Simulation summary

We ran evGW0@PBEsol on Cd5S2SeTe2 (Cm) and found that its calculated widest band gap in the vicinity of the Fermi level is 0.932 eV and its calculated E_gap (HOMO-LUMO) is 0.932 eV.
When a neutral Cd vacancy (site 3 of 4) in Cd4Hg2Se3Te3 (P3m1) (36-atom cell) is calculated with TASK, the calculated widest band gap in the vicinity of the Fermi level is 0.932 eV and the calculated E_gap (HOMO-LUMO) is 0.000 eV.
In experiments on undoped BaSnO3 (cubic perovskite, Pm-3m), the band gap is 2.99 eV (single crystal, 297 K, indirect, optical transmission). We ran HSE06 on a molybdenum atom occupying a tin lattice site in cubic BaSnO3 (Pm-3m) (1 in 7) and found that its calculated widest band gap in the vicinity of the Fermi level is 2.230 eV, its calculated E_gap (HOMO-LUMO) is 0.984 eV and its net spin magnetization integrated over the cell is 2 μ_B.
We ran HSE06 on Mg7BiTe8 (Cm) (close pair) and found that its calculated widest band gap in the vicinity of the Fermi level is 1.325 eV and its calculated E_gap (HOMO-LUMO) is 1.325 eV.
We ran DD-r2SCANH on ZrSn3S6Se2 (P3m1) and found that its calculated widest band gap in the vicinity of the Fermi level is 1.431 eV and its calculated E_gap (HOMO-LUMO) is 1.431 eV.
When a sodium atom occupying a rubidium lattice site (next to 4 Au and 2 Br) in Rb3AuBr2 (I4/mmm) (1 in 15) is calculated with HSE06, the calculated widest band gap in the vicinity of the Fermi level is 3.238 eV and the calculated E_gap (HOMO-LUMO) is 3.238 eV.
We ran HSE06 on the neutral zinc vacancy in YIrZn4 (F-43m) (24-atom cell) and found that its calculated widest band gap in the vicinity of the Fermi level is 0.859 eV and its calculated E_gap (HOMO-LUMO) is 0.000 eV.
When an iridium atom occupying a calcium lattice site in K2NiF4-type Ca2SiO4 (I4/mmm) (1 in 10) is calculated with vdW-DF-cx, the calculated widest band gap in the vicinity of the Fermi level is 1.047 eV and the calculated E_gap (HOMO-LUMO) is 1.047 eV.